Calculated properties

CsIn3 intermetallic (F222) was studied in DFT-r2SCAN, where its lattice parameter along the a axis equals 10.07 angstrom, its lattice constant b equals 10.08 angstrom and its c-axis length equals 16.92 angstrom.